Simulation summary

DD-RSH-CAM run on alpha-Ga2O3 (space group No. 167), Ti(Ga) center (remark: this method missed its lab check on levels) finished: emission width at 300 K (hole capture at charge 0) = 0.77 eV
r²SCAN run on H_i defect in amorphous In-Ga-Zn oxide, cation ratio In:Ga:Zn = 10:1:1, q = -1, H–In = 1.85 and 2.28 Å, nearest O at 2.57 Å from H (remark: a learned potential made the glass; this method's wavenumbers just missed their lab check) finished: highest harmonic wavenumber of H = 1333 cm-1, Bader charge of H = -0.45 e
DFT-LDA run on Al/Ta co-substituted Pca2₁ Hf0.5Zr0.5O2 (Al on 6.25% of cation sites, Ta on 6.25% of cation sites), film orientation (001), -2% biaxial strain, Hf14Zr14Al2Ta2O64 simulation cell, one quasi-random structure (remark: not checked against measurements) finished: lattice constant a = 5.089 Å, lattice constant b = 4.859 Å, lattice constant c = 5.061 Å
rev-vdW-DF2 run on β-Si3N4(0001) with NH2 and NH coverages of 6.0 and 6.0 nm⁻², band of the antisymmetric Si-N stretch of N bonded to Hf and two Si (one mode per cell) at the reacting site after the step N-H* + Hf(OMe)4 → N-Hf(OMe)3* + MeOH, 1.5 nm² per periodic cell (remark: not checked against measurements; the product may have lower forms) finished: infrared intensity (per cell, field normal to the surface) = 46 km/mol